With PBEsol on r2SCAN+rVV10 geometries, we obtain for a slab model of the orthorhombic Pca21 ZrO2 (100) surface (free-standing, 6 cation layers) (polar axis c, unpassivated 1×2 cell, 1 Hf replacing Zr in a 51 Å² cell, dopants at mid-thickness) (remark: not checked against measurements; the doped film is only metastable) a solution energy (taking up monoclinic HfO2 and giving off monoclinic ZrO2) of 0.020 eV per Hf and an absolute difference in vacuum-level step between the doped and undoped films of 0.02 eV.